Task: estimate the HSE06 result for CuBSe2 in C2/m.
Answer: formation energy per atom -0.12 eV atom⁻¹

Q: What does RPA@r²SCAN give for MgY2SiO6 in I4/m, no. 87?
A: The formation energy per atom is -3.46 eV atom⁻¹.